| Formula | Symmetry | Method | Result |
|---|---|---|---|
| monoclinic Cd2Zn2TeSe3 | C2, monoclinic | r2SCAN+rVV10 shifted to the HSE06 gap | refractive index at long wavelengths 2.56; electronic permittivity 6.53; refractive index at 589 nm 2.83; birefringence at long wavelengths 0.026; birefringence at 589 nm 0.023; onset of direct absorption at 1 per μm 1.85 eV |
| orthorhombic Ba3GaSe4Cl | Pnma, orthorhombic | r2SCAN+rVV10 shifted to the HSE06 gap | refractive index at long wavelengths 2.24; electronic permittivity 5.03; refractive index at 589 nm 2.35; birefringence at long wavelengths 0.055; birefringence at 589 nm 0.061; Abbe number 16 |
| trigonal Ra3CoNb2O9 | P-3m1, trigonal | r2SCAN+U shifted to the HSE06 gap | refractive index at long wavelengths 2.18; electronic permittivity 4.76; refractive index at 589 nm 2.25; birefringence at long wavelengths 0.022; birefringence at 589 nm 0.025; Abbe number 24 |
| triclinic Mn2V3W(PO4)6 | P1, triclinic | r2SCAN+U shifted to the HSE06 gap | refractive index at long wavelengths 1.81; electronic permittivity 3.26; refractive index at 589 nm 1.91; birefringence at long wavelengths 0.055; birefringence at 589 nm 0.022; onset of direct absorption at 1 per μm 2.17 eV |